Calculated properties

a single In adatom at an A step (with a square microfacet) of Cu(111) by r²SCAN+rVV10 → distance to the nearest Cu atom at the step's foot 2.64 Å, Bader charge at the foot of the step 0.34 e, magnitude of the Hirshfeld-partitioned spin moment at the step foot 0.00 Bohr magnetons